At the r2SCAN for the defects, against the other code's G0W0 band edges level, chalcopyrite-type BeSiP₂ shows a p-type doping limit above G0W0's valence-band top of 0.38 eV and a n-type doping limit below G0W0's conduction-band bottom of -0.50 eV.
According to r2SCAN for the defects, against the other code's G0W0 band edges, double perovskite La₂MgTiO₆ has a p-type doping limit above G0W0's valence-band top of 1.87 eV and a n-type doping limit below G0W0's conduction-band bottom of 0.62 eV.
According to r2SCAN for the defects, against the other code's G0W0 band edges, PbZrO₃ (#55) has a p-type doping limit above G0W0's valence-band top of 1.17 eV.
According to r2SCAN for the defects, against the other code's G0W0 band edges, SbO(AsO4) (P212121) has a p-type doping limit above G0W0's valence-band top of 2.00 eV and a n-type doping limit below G0W0's conduction-band bottom of -0.86 eV.
At the r2SCAN for the defects, against the other code's G0W0 band edges level, Ge₂ON₂ (#36) shows a p-type doping limit above G0W0's valence-band top of 2.37 eV and a n-type doping limit below G0W0's conduction-band bottom of 0.05 eV.
According to r2SCAN for the defects, against the other code's G0W0 band edges, Bi2SiO5 (Cmc21) has a p-type doping limit above G0W0's valence-band top of 1.71 eV and a n-type doping limit below G0W0's conduction-band bottom of 0.69 eV.
At the r2SCAN for the defects, against the other code's G0W0 band edges level, K4Zr5O12 (P-3m1) shows a p-type doping limit above G0W0's valence-band top of 1.25 eV and a n-type doping limit below G0W0's conduction-band bottom of -0.09 eV.